Calculated properties

V₃Cr₅ (space group Im3̄m) by AM05 (remark: doubtful: it includes the strain energy of another functional's geometry) → formation enthalpy -0.08 eV per atom
TaMo2 (space group Fd-3m) by PBEsol+SOC → near-Fermi-level density of states (DOS, window half-width ≈ 0.2 eV) 1.050 states/eV per atom
Ca₃Al₂P₄ (space group C2/c) by r2SCAN+rVV10 (remark: doubtful: it includes the strain energy of another functional's geometry) → formation enthalpy -1.19 eV per atom
Ce₂PdIn₈ (space group P4/mmm), +3% uniaxial strain along [100] by PBEsol+SOC → near-Fermi-level density of states (DOS, window half-width ≈ 0.4 eV) 1.536 states/eV per atom, maximum local spin moment 0.487 μ_B, largest magnitude of the atomic orbital moment μ_L 0.386 μ_B